Calculated properties

Formula & Symmetry & experiment & Method & Result \\
\hline
tetragonal RbCrF3 perovskite & I4/mcm & - & r²SCAN+rVV10 & V/N 15 Å³/atom \\
orthorhombic RuTe2 & - & RuTe2 (pyrite type, Pa-3): formation enthalpy = -179 kJ/mol (298 K) & r²SCAN+rVV10 & formation energy -0.4 eV per atom \\
Ba-Pd-Pt-Zn compound BaPdPtZn2 & I4mm & - & PBEsol with the coupling to phonons & Sommerfeld coefficient 5.52 mJ/(mol K²) \\
Ti-Nb-In compound TiNb4In & P-3m1 & - & a learned potential, on a structure that the potential relaxed and DFT didn't & volume after relaxation with a machine-learning interatomic potential instead of DFT 18.09 Å³/atom; MLIP formation energy (MLIP-relaxed structure, no DFT relaxation) -0.019 eV per atom; MLIP energy above competing phases (MLIP-relaxed structure, no DFT relaxation) 70 meV atom⁻¹ \\
tantalum silicide (Ta2Si) & I4/mcm & - & r²SCAN & V/N 16 Å³/atom \\
sodium thallium iodide (NaTlI2) & I4/mcm & - & LDA & crystal density 6.18 g cm⁻³ \\
lithium niobium nitride (LiNb2N3) & Immm & - & r²SCAN & V/N 10 Å³/atom \\
cesium tantalum sulfide (CsTaS3) & P63mc & - & an independent-particle absorption spectrum (r²SCAN+rVV10, shifted to HSE06's gap) & birefringence Δn at 589 nm 0.762; 589 nm refractive index 2.72; calculated blueshift of the optical absorption onset from the electronic band gap 0.60 eV \\